ωB97M-V/SMD//B3LYP-D4 with no outer waters run on [TaO(C2H3O2)(OH)4]²⁻ anion in water, distorted octahedral, singlet, ligand bound by 1 carboxyl O; ligand, in any protonation state: acetate finished: Ta-O(carboxyl) bond order (Wiberg) = 0.25, WBI for the terminal Ta–oxo bond = 1.59, lowest Ta–OH WBI = 0.62, greatest Wiberg bond index from Ta to a hydroxido ligand = 0.76